Simulation summary

Crystal & Space group & System & Method & Remark & Result \\
\hline
β-silicon nitride & - & Hg-for-Si substitution, charge -3, spin 1/2, about Cs symmetry, nucleus: N with 3 Si at 1.72 to 1.77 Å, 3.09 Å from the atom with the most spin, mean of 2 alike & HSE06 hybrid DFT & this charge is never the stable one & a_iso(¹⁴N) 2.68 MHz; ¹⁴N anisotropic hyperfine constant b (A∥ = a + 2b) 0.88 MHz; ¹⁴N quadrupole coupling constant e²qQ/h -2.32 MHz; η 0.18; Voronoi spin population of the atom 0.022 electrons; s-projected spin magnetization within the atom's PAW sphere 0.001 electrons \\
wurtzite aluminum nitride & P6₃mc & complex of a Ge-for-Al substitution and a Mg-for-Al substitution, charge -1, spin 1/2, about C1 symmetry, nucleus: N with 3 Al at 1.87 to 1.89 Å and 1 Ge at 1.99 Å, 1.99 Å from the atom with the most spin & HSE06 hybrid DFT & this charge is never the stable one & a_iso(¹⁴N) 77.4 MHz; ¹⁴N anisotropic hyperfine constant b (A∥ = a + 2b) 6.36 MHz; ¹⁴N quadrupole coupling constant e²qQ/h 1.43 MHz; η 0.24; Voronoi spin population of the atom 0.146 electrons; s-projected spin magnetization within the atom's PAW sphere 0.025 electrons \\
wurtzite gallium nitride & - & complex of a Li-for-Ga substitution and an O-for-N substitution, charge 0, spin 1/2, about Cs symmetry, nucleus: N with 4 Ga at 1.95 Å, 3.0 Å from the atom with the most spin & PBEsol on HSE06 geometries & - & a_iso(¹⁴N) 2.45 MHz; ¹⁴N anisotropic hyperfine constant b (A∥ = a + 2b) 2.76 MHz; ¹⁴N quadrupole coupling constant e²qQ/h 0.30 MHz; Voronoi spin population of the atom 0.052 electrons \\
boron nitride (BN) & F4̄3m & Mn-for-B substitution, charge 0, spin 2, about D2d symmetry, nucleus: N with 4 B at 1.56 to 1.58 Å, 3.01 Å from the atom with the most spin, mean of 12 alike & HSE06 hybrid DFT & the ground state is unsure & a_iso(¹⁴N) 0.17 MHz; ¹⁴N anisotropic hyperfine constant b (A∥ = a + 2b) 0.21 MHz; ¹⁴N quadrupole coupling constant e²qQ/h 0.26 MHz; η 0.56; Voronoi spin population of the atom 0.003 electrons; p-projected spin magnetization within the atom's PAW sphere 0.002 electrons \\
alpha-Al2O3 & R-3c & N on O's site next to Zn on Al's site, charge +1, spin 1/2, about C1 symmetry, nucleus: N with 1 O at 1.42 Å, 2 Al at 1.94 to 2.03 Å and 1 Zn at 2.22 Å, part of the defect and with the most spin & r2SCAN on HSE06 geometries & this charge is never the stable one; in a test radical the isotropic part was over 25% off the all-electron value & a_iso(¹⁴N) 51.4 MHz; ¹⁴N anisotropic hyperfine constant b (A∥ = a + 2b) 38.3 MHz \\
4H-SiC & P63mc & Be on Si's site next to N on C's site, 4H polytype, charge 0, spin 1/2, on the hexagonal site of C and the hexagonal site of Si, about Cs symmetry, nucleus: N with 3 Si at 1.85 Å and 1 Be at 1.89 Å, part of the defect, 3.25 Å from the atom with the most spin & PBEsol on HSE06 geometries & - & a_iso(¹⁴N) -0.07 MHz; ¹⁴N anisotropic hyperfine constant b (A∥ = a + 2b) 0.53 MHz; ¹⁴N quadrupole coupling constant e²qQ/h -1.11 MHz; Voronoi spin population of the atom 0.009 electrons \\
carbon (C) & Fd3̄m & complex of substitutional Be and substitutional N, charge +1, spin 1, about C3v symmetry, nucleus: N with 3 C at 1.51 Å and 1 Be at 1.59 Å, part of the defect, 2.75 Å from the atom with the most spin & DD-PBE0 on HSE06 geometries & - & a_iso(¹⁴N) -1.30 MHz; ¹⁴N anisotropic hyperfine constant b (A∥ = a + 2b) -0.11 MHz; ¹⁴N quadrupole coupling constant e²qQ/h -4.92 MHz; Voronoi spin population of the atom 0.008 electrons \\
baddeleyite (zirconia) & - & complex of a N-for-O substitution and a Si-for-Zr substitution, charge +2, spin 1/2, on the O site with 3 Zr at a mean 2.09 Å, about C1 symmetry, nucleus: N with 1 O at 1.36 Å, 1 Si at 1.84 Å and 1 Zr at 2.24 Å, part of the defect and with the most spin & HSE06 hybrid DFT & - & a_iso(¹⁴N) 38.1 MHz; ¹⁴N anisotropic hyperfine constant b (A∥ = a + 2b) 40.7 MHz; Voronoi spin population of the atom 0.741 electrons; s-projected spin magnetization within the atom's PAW sphere 0.023 electrons; p-projected spin magnetization within the atom's PAW sphere 0.518 electrons \\
monoclinic HfO2 & P21/c & N on O's site next to interstitial Cu, charge +1, spin 1/2, on the O site with 3 Hf at a mean 2.08 Å, about C1 symmetry, nucleus: N with 1 Cu at 1.90 Å and 3 Hf at 2.09 to 2.14 Å, part of the defect, 1.9 Å from the atom with the most spin & PBEsol on HSE06 geometries & - & a_iso(¹⁴N) 6.40 MHz; ¹⁴N anisotropic hyperfine constant b (A∥ = a + 2b) 7.91 MHz; ¹⁴N quadrupole coupling constant e²qQ/h 3.12 MHz; Voronoi spin population of the atom 0.167 electrons \\
sinoite (disilicon dinitride oxide) & - & vanadium-for-Si substitution, charge -2, spin 3/2, about C1 symmetry, nucleus: N with 2 Si at 1.65 Å and 1 V at 2.05 Å, 2.05 Å from the atom with the most spin & r2SCAN on HSE06 geometries & in a test radical the isotropic part was over 25% off the all-electron value & a_iso(¹⁴N) -1.78 MHz; ¹⁴N anisotropic hyperfine constant b (A∥ = a + 2b) 0.35 MHz \\
A-type lanthanum oxide & - & complex of a N-for-O substitution and a H interstitial defect, charge -1, spin 1/2, on the O site with 6 La at a mean 2.73 Å, about C3v symmetry, nucleus: N with 1 H at 1.05 Å and 6 La at 2.67 to 2.83 Å, part of the defect, 1.05 Å from the atom with the most spin & r2SCAN on HSE06 geometries & this charge is never the stable one; in a test radical the isotropic part was over 25% off the all-electron value & a_iso(¹⁴N) 4.03 MHz; ¹⁴N anisotropic hyperfine constant b (A∥ = a + 2b) 1.86 MHz \\